Compound & Symmetry & Case & Functional & Remark & Result \\
\hline
one excess Sb atom in methyl-terminated silicate glass (SiCOH) having 2 methyl groups per 3 Si atoms & - & charge +1, Fermi level at mid-gap, mean over cells' lowest sites & PBEsol on r²SCAN geometries & not checked against measurements; the glass is a bond-switching model & solution energy relative to bulk Sb 2.75 eV; E_sol vs. isolated Sb atom -0.35 eV \\
indium interstitial in amorphous SiOCN with 11% hydrogen & - & charge +3, Fermi level at mid-gap, mean over cells' lowest sites & HSE06 on r²SCAN geometries & not checked against measurements; the glass is a bond-switching model; the glass settled further in some cells & E_sol vs. isolated In atom 4.32 eV \\
TaC (tantalum carbide) & Fm-3m & Zn_C, rich limits set by the pure elements or spontaneous vacancies, ignoring other compounds & PBEsol on r²SCAN geometries & not checked against measurements & heat of solution of bulk zinc at the Ta-rich limit 3.58 eV; heat of solution of bulk zinc at the C-rich limit 4.01 eV \\
TiAl3 (titanium trialuminide) & I4/mmm & W_Ti, rich limits set by the pure elements or spontaneous vacancies, ignoring other compounds & RPBE on r²SCAN geometries & not checked against measurements & heat of solution of bulk tungsten at the Ti-rich limit 0.73 eV; heat of solution of bulk tungsten at the Al-rich limit -0.83 eV \\
MoC (molybdenum monocarbide) & P-6m2 & Co_i & RPBE on r²SCAN geometries & not checked against measurements & solution energy of Co relative to bulk Co 5.13 eV \\
TiSi2 (titanium disilicide) & Fddd & In_i & optB86b-vdW on r²SCAN geometries & not checked against measurements; it pushes an atom of Si off its site & solution energy of In relative to bulk In 3.85 eV \\
Ti3SiC2 & P63/mmc & interstitial Co & PBEsol on r²SCAN geometries & not checked against measurements & solution energy of Co relative to bulk Co 0.48 eV \\
ZrN (zirconium nitride) & Fm-3m & W_i & RPBE on r²SCAN geometries & not checked against measurements & solution energy of W relative to bulk W 10.26 eV \\